[LC-ωPBE-D3(BJ)/SMD//B3LYP-D4] HF-induced splitting of Si(OH)3-SnH3 (SiGeSn model cluster) at its Si–Sn bond under aqueous conditions, associative pathway, 3 additional explicit waters, etchant concentration 1 mol/L (remark: this method missed its lab check): Gibbs free energy change from the separated reactants to the product complex at 25 °C = -89.1 kJ mol⁻¹
[r2SCAN-D4/SMD//B3LYP-D4] Si-N bond scission by aqueous H3PO4 in Si(NH2)2F-NHSiH3 (a model cluster for Si3N4), no further explicit waters, etchant at 1 mol/L, associative path (remark: this method missed its lab check): Gibbs free energy change from the separated reactants to the product complex at 25 °C = -70.7 kJ mol⁻¹
[ωB97M-V/C-PCM//B3LYP-D4] silicon–carbon bond scission by the HF2⁻ ion in water for SiC or SiCO modeled as the cluster SiF3-CH(SiH3)2, associative pathway, 3 additional explicit waters, etchant concentration 1 mol/L (remark: this method missed its lab check): Gibbs free energy change from the separated reactants to the product complex at 25 °C = -110.8 kJ mol⁻¹
[PBE0-D3(BJ)/SMD//B3LYP-D4] reaction of Si(OH)3-NHSi(OH)3 (SiN cluster model) with liquid water to break the Si-N bond, associative mechanism, in pure water, 3 extra water molecules treated explicitly (remark: this method missed its lab check): Gibbs free energy change from the separated reactants to the product complex at 25 °C = -32.3 kJ mol⁻¹
[LC-ωPBE-D3(BJ)/SMD//B3LYP-D4] joint attack of HF and H3O⁺ on Si(OH)3-OAl(OH)2(H2O) (a cluster representing aluminum silicate) that breaks the Si–O bond in water, extra explicit H2O: 3, etchant: 1 mol/L, preassociated, mechanism: associative (remark: this method missed its lab check; includes the metal's uptake of water; the metal may hold too few waters; forms with a further bridge, which can be much lower, were left out): Gibbs free energy change from the separated reactants to the product complex at 25 °C = -25.8 kJ mol⁻¹
[LC-ωPBE-D3(BJ)/SMD//B3LYP-D4] the aqueous cleavage of the Si-Ge bond of Si(GeH3)2(OH)-GeH3 (a cluster model of SiGe) by OH⁻, 3 further explicit waters, etchant at 1 mol/L, associative path (remark: this method missed its lab check): Gibbs free energy change from the separated reactants to the product complex at 25 °C = -70.9 kJ mol⁻¹
[ωB97M-V/SMD//B3LYP-D4] cleavage of the Y–O bond by H2O2 (O–O bond retained) in water for the Y(OH)2(H2O)-OY(OH)2(H2O) cluster model of Y2O3, 3 additional explicit H₂O, etchant at 1 mol L⁻¹, path starting with binding of the new group at the metal center (remark: this method missed its lab check; includes the metal's uptake of water; the metal may hold too few waters; forms with a further bridge, which can be much lower, were left out): Gibbs free energy change from the separated reactants to the product complex at 25 °C = -41.2 kJ mol⁻¹
[PBE0-D3(BJ)/SMD//B3LYP-D4] aqueous cleavage of the Si-O bond of Si(OH)2-O in the ring Si(OH)2O(SiH2O)4 (a cluster model of SiO2) by acid hydrolysis with H3O⁺, associative pathway, 3 additional explicit waters, etchant concentration 1 mol/L (remark: this method missed its lab check; probably too high, as the hydronium must stay beside the bond): Gibbs free energy change from the separated reactants to the product complex at 25 °C = 44.9 kJ mol⁻¹